With PET-MAD-S 1.6 (machine-learned potential), we obtain for tetragonal Al10AgCuNb2Ta2 in I4/mmm, #139 (+3% isotropic strain within the (001) plane) a strain energy of 25.15 meV per atom and an average in-plane stress (tensile positive) of 8.049 GPa.